Calculated properties

SiO2(101) surface in the α-cristobalite phase with a silanol number of 4.9 OH/nm² (single silanols), etch step (*O)2(*S)SiF + HF(g) + HF(g) → (*O)2SiF2 + *SH + HF(g) (HF breaking the Si-S back bond, with a second HF as the proton's relay; S in place of one of the site's O neighbours), simulation cell of 1.63 nm²; r²SCAN+rVV10; highest occupied level of the slab (before the step, relative to vacuum): -7.26 eV; lowest unoccupied level of the slab (before the step, relative to vacuum): -1.59 eV; change in the cell's outward dipole (at the transition state, from the surface before the step): 0.08 e Å